At the r²SCAN level, an O atom (neighbours Ga at 1.79 Å (which has 4 O), Ga at 1.92 Å (5 O), In at 2.23 Å (4 O); 3.41 Å from the defect) at an O vacancy with one H 3.9 Å away (charge 0; as H on metal; the missing O was bonded to 1 In, 2 Ga and 1 Zn; the metals nearest to the vacant site are In at 2.0 Å, Zn at 2.3 Å, Zn at 2.4 Å, In at 2.6 Å and Zn at 3.5 Å) in low-density a-InGaZnO4 (ρ = 5.24 g/cm³) (remark: a learned potential made the glass; it may ionize in a larger cell; this form is never the stable one in HSE06) shows an atomic s spin population ρs in the PAW sphere of 0.005 electrons and a np↑ − np↓ within the atomic PAW sphere of 0.032 electrons.